Simulation summary

cubic (3C) SiC with gallium doping of 10^16.5 cm⁻³, grown at 2200 °C and anion share 1 by our DFT code (r²SCAN) -> log10 hole carrier concentration (cm-3) 16.46, E_A − E_V 0.123 eV, dopant supersaturation -1.89 eV
AlN incorporating 1% GaN and 10^15.8 magnesium atoms per cm³, grown at 1250 °C with anion share 0.9 under a hydrogen pressure of 10^−2 bar and subsequently heat-treated at 800 °C by VASP (PBEsol with hybrid band edges) (remark: hydrogen from H2 or its compound with the anion, whichever gives it the lower chemical potential) -> E_A − E_V 1.21 eV